ordered CdSe₀.₅Te₀.₅ (I4̄2d, #122) was studied in MGGAC, where its theoretical direct gap Eg,dir equals 1.849 eV.
Within r2SCANh, Cu₂CdGeSe₃Te (Cm, #8) (+1% strain along [010], no Poisson relaxation) is found to have a theoretical direct gap Eg,dir of 0.657 eV.
Within HSE06 hybrid DFT, the yttrium thallium lead iodide YTlPbI₆ (P312, #149) is found to have a theoretical direct gap Eg,dir of 3.986 eV and a harmonic mean of the directional hole effective masses of 2.130 mₑ.
Within DFT (PBEsol), the rubidium scandium mercury bromide RbScHgBr₆ (P312, #149) is found to have a theoretical direct gap Eg,dir of 2.039 eV.